amorphous InGaZnO4 of low density (5.24 g/cm³), O atom (bonded to 1 In, 1 Ga and 1 Zn at 1.82 to 2.05 Å) (the higher in coupling of 2 such), defect-free, quenched sample 5
functional: DFT (r2SCAN)
remark: such values missed their lab check; a learned potential made the glass
¹⁷O NMR quadrupolar coupling parameter C_Q: 5.49 MHz
EFG asymmetry parameter η: 0.56

B20 PdAl, r2SCAN structure
functional: PBEsol + Boltzmann transport with a constant mean free path
remark: the same calculation in r2SCAN missed its lab check
apparent charge-carrier density from the modulus of the mean Hall constant at 295 K: 0.832 ×10²² cm⁻³
μ$_H$(295 K) per nm of mean free path: 4.02 cm²/Vs

dissociative electron ionisation of isolated BF(OH)$_2$ (products: BF(OH), OH⁺, 2 e⁻)
functional: r2SCAN-D4//ωB97X-D3(BJ)
remark: not checked against measurements
thermochemical onset at 0 K: 19.08 eV

hexagonal BN, interstitial palladium atom (Pd$_{i}$)
functional: r2SCAN+rVV10 with HSE06 band edges
remark: a lower state may be missing; a charge may not be stable
most positive stable charge state: 2 e

CH$_3$N(CH$_2$)CHCHN(CH$_2$)CH$_3$ adsorbate on Ni-terminated δ-Ni$_2$Si(100) (lattice axes b < a < c)
functional: optB88-vdW//rev-vdW-DF2
remark: the same calculation in rev-vdW-DF2 missed its lab check
formation energy w.r.t. CH$_4$(g) + NH$_3$(g) + H$_2$(g): 5.06 eV

SiHCl$_3$ adsorbed on the clean NiAl(110) surface, coverage 1.08 per nm², reacted: split into SiHCl2 (on Ni) and Cl (on Al and Ni), 1 Si-Cl bond opened
functional: vdW-DF2
remark: the same calculation in r2SCAN+rVV10 missed its lab check; other products may be lower
energy change on reactive adsorption of the gas-phase molecule (negative if exothermic): -0.66 eV

short-circuited Ru(0001)/Hf$_{0.5}$Zr$_{0.5}$O$_2$(111)/Ru(0001) capacitor with a polar Pca2_1 film, 6 cation planes thick, ordered alloy, hcp Ru strained to fit the film, abrupt single-domain model, polarization counted from cubic fluorite, with 1/2 O removed and 1/2 N added for each outermost cation at its top interface, polarized toward the top interface, planes counted from the interface that the polarization points away from
functional: r2SCAN+rVV10
remark: not checked against measurements
out-of-plane polar cation–anion displacement δ$_z$ in cation plane 1: 0.14 Å
out-of-plane polar cation–anion displacement δ$_z$ in cation plane 2: 0.17 Å
out-of-plane polar cation–anion displacement δ$_z$ in cation plane 3: 0.16 Å
out-of-plane polar cation–anion displacement δ$_z$ in cation plane 4: 0.16 Å
out-of-plane polar cation–anion displacement δ$_z$ in cation plane 5: 0.16 Å

reaction SiI$_4$(a) → SiI$_3$(a) + I(a) on RhSi(011) in the MnP structure with Si termination (axes b < a < c)
functional: rev-vdW-DF2
remark: this method missed its lab check; it probably has a faster way to split; a reactant or product has no intact minimum
E$_a$,app (from the gas-phase reactant): -1.06 eV

4H-SiC(0001) surface functionalized with one OH at each top-layer Si site, O atom (bonded to O of the surface; accepting 2 H bonds from O) of adsorbed atomic O, coverage 1.02 per nm²
functional: PBEsol ΔSCF on r2SCAN+rVV10 geometries
remark: not checked against measurements; an idealized termination; at best metastable, as a reacted form is lower; less sure, as electrons probably drifted into a level that the hole pulls down
ΔBE(O 1s) vs. gas-phase H$_2$O (reference O bonded to 2 H): -3.60 eV

W(110) (clean surface), ordered monolayer of the phosphonic acid C12H24F3O3P (R-PO(OH)2 → RPO3H* + ½ H2, R = 12,12,12-trifluorododecyl), 3.54 molecules per nm², 1 per cell
functional: rev-vdW-DF2
number of gauche defects in the tails: 0 per cell
average number of bonds to the surface: 2 per molecule
average O–W bond length (molecule–surface): 2.15 Å

[TaF$_6$]⁻ in aqueous solution, octahedral, singlet
functional: ωB97M-V/SMD//B3LYP-D4 with no outer waters
WBI of the Ta-F bond: 0.70

bare Mo(110), reaction MoCp2H2 → MoH(C5H5)2* + H* (MoCp2H2 = bis(cyclopentadienyl)dihydridomolybdenum) at a full inhibitor layer of (dimethylamino)trimethylsilane (bound by SiMe3(NMe2) → SiC5H14N* + ½ H2; 2.0 per nm²), 1.54 nm² cell, gas at 10 Pa
functional: transition-state theory on r2SCAN+rVV10
remark: not checked against measurements; from a constrained structure, not a true saddle; the inhibitors move aside, over an unknown barrier; the top may be a constrained point on the way into the layer; with estimated vibrations
log10 of the pre-exponential factor for the reaction from the adsorbed state in s⁻¹ at 250 °C: 12.1
log10 of the rate constant from the adsorbed state in s⁻¹ at 250 °C: 3.6